{"compound": "Sr3Ca5As4", "space_group": "C2", "method": "r2SCAN", "avg. NN distance (Sr) [Å]": 3.127, "avg. NN distance (Ca) [Å]": 3.026}